Simulation summary

[r2SCAN] RuTlRbF6 (F-43m): calculated band gap = 0.00 eV
[evGW0@r2SCAN] sulfur (Pnnm): calculated band gap = 3.81 eV; vs measured: S (orthorhombic, Fddd): band gap = 2.6 eV
[vdW-DF2] Sn2AuNi3 (P6_3/mmc), +1.5% biaxial strain in (0001), no Poisson relaxation: calculated band gap = 0.00 eV
[HSE06] Na2H4InO4Br (P4/nmm), cell parameters taken from Na2H4InO4Cl: calculated band gap = 4.81 eV
[PBEsol] BaEuCu2Se2F2 (P4mm), +2% biaxial strain in the (001) plane, other dimensions held: calculated band gap = 0.00 eV
[PBEsol] La4GePTe2 (Cmmm): calculated band gap = 0.00 eV
[r2SCAN] Sc5Pt4Sn (P4/mmm): calculated band gap = 0.00 eV
[LDA] Pd6CuSb2 (P-62m): calculated band gap = 0.00 eV
[PBEsol] Pt2W2NbTa3 (Pmm2): calculated band gap = 0.00 eV
[HSE06] Cu2SiSe3 (Cm), Cm order: calculated band gap = 0.00 eV
[r2SCAN+rVV10] beta-GaS (P63/mmc), +6.75% shear strain between [11-20] and [1-100]: calculated band gap = 1.73 eV; vs measured: unstrained GaS (P63/mmc): band gap = 2.5 eV
[mBJ] CdCu2GeSe2Te2 (C2), -1.6% (010) biaxial strain: calculated band gap = 0.53 eV
[HSE06] Al4Co3 (I4/mmm), +0.75% (001) biaxial strain: calculated band gap = 0.00 eV
[PBEsol] Ba2MoO5 (I4mm): calculated band gap = 2.94 eV
[r2SCANh] wurtzite zinc selenide, uniaxial strain ε = -1.5% along [11-20]: calculated band gap = 2.40 eV; vs measured: unstrained ZnSe (wurtzite, P63mc): band gap = 2.8 eV (300 K, direct)
[HSE06] LaAu4Zn3 (P4/mmm): calculated band gap = 0.00 eV